According to PBEsol, the (100) surface of tetragonal SnGeSi4 (space group I-4m2) (H-terminated 8.0 Å slab) has a surface formation energy with respect to the bulk and H2 molecules of 0.209 J/m².
Measurements on undoped Si (Si24, orthorhombic, Cmcm) find a band gap of 1.3 eV (direct, approximate value). At the HSE06 level, lead at a substitutional site (site 3 of 3) in open-framework Si (Si24) (site fraction 1/60) shows a calculated largest energy gap near the Fermi level of 1.099 eV and a calculated electronic gap between occupied and empty levels of 1.099 eV.
According to r²SCAN, the (010) surface of monoclinic Co2Ag3Al3 (space group Cm) (7.2 Å thick film) (remark: doubtful) has a γ_surf of 1.52 J/m².
At the HSE06 level, the (101) surface of Sc3PdNi2 (space group P4/mmm) (12.0 Å film) shows a calculated bandgap energy of 0.00 eV.
According to r²SCAN, a neutral niobium vacancy (12-fold site) in triclinic Nb4Ru5Ir (space group P-1) (supercell of 30 atoms) has an average outward displacement of the defect's nearest neighbors of -0.073 Å and a max. displacement of host atoms of 0.537 Å.
At the OFR2 level, trigonal ZrP2O6F2 (space group P-3m1) shows an electron band mass of 1.10 m_e.
At the r2SCAN+rVV10 level, the (110) surface of orthorhombic SrSn2Te3 (space group Pmc21) (4.0 Å thick film) shows an E_vac − E_CBM of 3.55 eV.
At the r2SCAN+SOC level, the (001) surface of monoclinic TiBi4 (space group C2/c) (6.8 Å thick film) (remark: doubtful: it includes the strain energy of another functional's geometry) shows a γ_surf of 0.17 J/m².
At the MS-B86bl level, the (100) surface of orthorhombic PtTe5 (space group Cmmm) (6.2 Å thick film) (remark: doubtful: it includes the strain energy of another functional's geometry) shows a γ_surf of 0.50 J/m².
At the HSEsol level, the (101) surface of tetragonal BaMn2Bi2 (space group I4/mmm) (12.9 Å thick film) (remark: not the ground state) shows an average DOS within approximately ±0.2 eV of the Fermi level of 0.235 states/eV per atom, a spin polarisation of the electronic states near the Fermi level of 8.25 % and a highest spin magnetic moment among all atomic sites of 4.302 Bohr magnetons.
According to r²SCAN, the (100) surface of tetragonal SrScPt2Zn (space group I-4m2) (10.4 Å thick film) has an average nearest-neighbour interatomic distance of 2.716 Å, a height difference between the highest and lowest nuclei in the film of 8.410 Å and a minimum atomic pair distance r_min of 2.532 Å.
According to PBEsol, a neutral oxygen vacancy (site 4 of 4) in orthorhombic LaYSc2O6 (space group Pmn21) (supercell of 40 atoms) has a calculated largest energy gap near the Fermi level of 2.952 eV and a calculated electronic gap between occupied and empty levels of 1.065 eV.